[GGA-PBEsol] (001)-oriented tetragonal tungsten disilicide surface (I4/mmm), 3.9 Å film: average nearest-neighbor distance ⟨dNN⟩ = 2.515 Å, geometric slab thickness excluding atomic radii = 2.482 Å, smallest interatomic separation = 2.481 Å
[GGA-PBEsol] NiGe (R-3m), (11-20) surface, 9.8 Å film: average nearest-neighbor distance ⟨dNN⟩ = 2.389 Å, geometric slab thickness excluding atomic radii = 8.551 Å, smallest interatomic separation = 2.268 Å
[GGA-PBE] Bi₂BrCl₂I₃, 2D form: average nearest-neighbor distance ⟨dNN⟩ = 2.895 Å, geometric thickness (center to center of the outermost atoms) = 3.861 Å, lattice parameter a = 7.453 Å, unit cell dimension b = 7.508 Å, average distance d_avg from Br to the 2 nearest atoms = 2.916 Å, average distance d_avg from Cl to the 2 nearest atoms = 2.777 Å
[GGA-PBEsol] (010)-oriented monoclinic ordered PbS₀.₅Te₀.₅ surface (C2/m), 11.0 Å film: average nearest-neighbor distance ⟨dNN⟩ = 2.891 Å, geometric slab thickness excluding atomic radii = 9.217 Å, smallest interatomic separation = 2.779 Å